r2SCAN on HSE06 geometries run on wurtzite AlN, Ge incorporated on the N sublattice (Ge_N), charge +1, spin 1, about Cs symmetry, nucleus: Al with 3 N at 1.84 to 1.87 Å and 1 Ge at 2.32 Å, 2.32 Å from the atom with the most spin, mean of 2 alike (remark: the isotropic part lacks core polarization) finished: isotropic ²⁷Al hyperfine coupling a = 31.2 MHz, axial ²⁷Al hyperfine coupling b (A∥ = a + 2b) = 8.00 MHz